First-principles data

tetragonal ordered Cd₀.₂Mg₀.₈O (I4̄m2), (001) biaxial strain, ε = -2.4% by DFT (PBEsol) -> static dielectric constant 7
spinel cadmium aluminate (Fd3̄m), under uniaxial strain of -0.8% in the [001] direction by DFT (PBEsol) -> static dielectric constant 9
wurtzite gallium nitride, (0001) biaxial strain, ε = -1.5% by DFT (PBEsol) -> static dielectric constant 10; vs experiment: unstrained GaN (P63mc): static permittivity = 8.9 (300 K)
wurtzite ZnS (P63mc) by DFT (PBE) -> static dielectric constant 9; vs experiment: ZnS (F-43m): static permittivity = 8 (polycrystal, hot-pressed, at 8.5-12 GHz)